* CaIr3Si7 in No. 167, r2SCAN-relaxed structure: DFT (PBEsol) product ρλ of resistivity and mean free path (constant mean free path, along a) 26.2 ×10⁻¹⁶ Ω m², product ρλ of resistivity and mean free path (constant mean free path, along c) 49.2 ×10⁻¹⁶ Ω m², product ρλ of resistivity and mean free path (constant mean free path, from the conductivity's mean over directions) 31.0 ×10⁻¹⁶ Ω m²
* B2 RhAl in Pm-3m: HSE06 hybrid DFT (remark: not checked against measurements) product ρλ of resistivity and mean free path (constant mean free path) 18.6 ×10⁻¹⁶ Ω m²
* AuCu3-type lanthanum tristannide: RPBE (remark: not checked against measurements; the lattice has imaginary phonons at 295 K in one or more functionals) product ρλ of resistivity and mean free path (constant mean free path) 9.97 ×10⁻¹⁶ Ω m²
* tetragonal Nb5Ge3, r2SCAN-relaxed structure: LAK product ρλ of resistivity and mean free path (constant mean free path, along a) 21.2 ×10⁻¹⁶ Ω m², product ρλ of resistivity and mean free path (constant mean free path, along c) 28.2 ×10⁻¹⁶ Ω m², product ρλ of resistivity and mean free path (constant mean free path, from the conductivity's mean over directions) 23.1 ×10⁻¹⁶ Ω m²
* full-Heusler Ni2NbGa, r2SCAN-relaxed structure: DFT (PBEsol) (remark: the lattice has imaginary phonons at 295 K in one or more functionals) product ρλ of resistivity and mean free path (constant mean free path) 12.6 ×10⁻¹⁶ Ω m²
* Rh2Si in No. 62: LAK (remark: not checked against measurements) product ρλ of resistivity and mean free path (constant mean free path, along a) 16.1 ×10⁻¹⁶ Ω m², product ρλ of resistivity and mean free path (constant mean free path, along b) 16.0 ×10⁻¹⁶ Ω m², product ρλ of resistivity and mean free path (constant mean free path, along c) 11.5 ×10⁻¹⁶ Ω m², product ρλ of resistivity and mean free path (constant mean free path, averaged over directions) 14.2 ×10⁻¹⁶ Ω m²
* D023 Al3Zr in I4/mmm, D023 structure: LAK (remark: not checked against measurements) product ρλ of resistivity and mean free path (constant mean free path, along a) 16.3 ×10⁻¹⁶ Ω m², product ρλ of resistivity and mean free path (constant mean free path, along c) 29.7 ×10⁻¹⁶ Ω m², product ρλ of resistivity and mean free path (constant mean free path, averaged over directions) 19.2 ×10⁻¹⁶ Ω m²
* BaCuSb in P63/mmc, r2SCAN structure: DFT (PBEsol) (remark: without dispersion, so weakly bound layers or chains may lie too far apart; it has a gap, or nearly one, in some functional, so may be no metal) product ρλ of resistivity and mean free path (constant mean free path, along a) 121 ×10⁻¹⁶ Ω m², product ρλ of resistivity and mean free path (constant mean free path, along c) 276 ×10⁻¹⁶ Ω m², product ρλ of resistivity and mean free path (constant mean free path, from the conductivity's mean over directions) 149 ×10⁻¹⁶ Ω m²
* rhodium monoboride (RhB) in No. 194, r2SCAN-relaxed structure: r2SCAN+SOC product ρλ of resistivity and mean free path (constant mean free path, along a) 22.7 ×10⁻¹⁶ Ω m², product ρλ of resistivity and mean free path (constant mean free path, along c) 13.3 ×10⁻¹⁶ Ω m², product ρλ of resistivity and mean free path (constant mean free path, from the conductivity's mean over directions) 18.4 ×10⁻¹⁶ Ω m²
* MnP-type iridium monosilicide: r2SCAN+SOC (remark: not checked against measurements; the phonons aren't converged; the lattice has imaginary phonons at 295 K in one or more functionals) product ρλ of resistivity and mean free path (constant mean free path, along a) 66.3 ×10⁻¹⁶ Ω m², product ρλ of resistivity and mean free path (constant mean free path, along b) 8.35 ×10⁻¹⁶ Ω m², product ρλ of resistivity and mean free path (constant mean free path, along c) 26.3 ×10⁻¹⁶ Ω m², product ρλ of resistivity and mean free path (constant mean free path, averaged over directions) 17.4 ×10⁻¹⁶ Ω m²
* TiAl3-type TaGa3, r2SCAN-relaxed structure: r2SCAN meta-GGA product ρλ of resistivity and mean free path (constant mean free path, along a) 47.2 ×10⁻¹⁶ Ω m², product ρλ of resistivity and mean free path (constant mean free path, along c) 37.1 ×10⁻¹⁶ Ω m², product ρλ of resistivity and mean free path (constant mean free path, from the conductivity's mean over directions) 43.3 ×10⁻¹⁶ Ω m²
* AlB2-type titanium diboride, r2SCAN-relaxed structure: r2SCAN meta-GGA product ρλ of resistivity and mean free path (constant mean free path, along a) 20.8 ×10⁻¹⁶ Ω m², product ρλ of resistivity and mean free path (constant mean free path, along c) 26.9 ×10⁻¹⁶ Ω m², product ρλ of resistivity and mean free path (constant mean free path, from the conductivity's mean over directions) 22.5 ×10⁻¹⁶ Ω m²
* C15 LaOs2 in No. 227, r2SCAN-relaxed structure: r2SCAN+SOC product ρλ of resistivity and mean free path (constant mean free path) 11.7 ×10⁻¹⁶ Ω m²
* MoSi2-type Au2Al in No. 139, r2SCAN-relaxed structure: LAK (remark: the lattice has imaginary phonons at 295 K in one or more functionals) product ρλ of resistivity and mean free path (constant mean free path, along a) 10.0 ×10⁻¹⁶ Ω m², product ρλ of resistivity and mean free path (constant mean free path, along c) 14.0 ×10⁻¹⁶ Ω m², product ρλ of resistivity and mean free path (constant mean free path, from the conductivity's mean over directions) 11.1 ×10⁻¹⁶ Ω m²
* Pt2CdZn in No. 123, r2SCAN-relaxed structure: HSE06 hybrid DFT product ρλ of resistivity and mean free path (constant mean free path, along a) 13.9 ×10⁻¹⁶ Ω m², product ρλ of resistivity and mean free path (constant mean free path, along c) 9.40 ×10⁻¹⁶ Ω m², product ρλ of resistivity and mean free path (constant mean free path, from the conductivity's mean over directions) 12.0 ×10⁻¹⁶ Ω m²
* LiMg2Tl in No. 225, r2SCAN-relaxed structure: r2SCAN meta-GGA (remark: the lattice has imaginary phonons at 295 K in one or more functionals) product ρλ of resistivity and mean free path (constant mean free path) 24.1 ×10⁻¹⁶ Ω m²